{"formula": "YHf₂Fe₉", "sg": "R3̄m", "xc": "r²SCAN", "log-log slope of magnetic moment versus volume": 0.83, "bulk modulus of elasticity [GPa]": 145}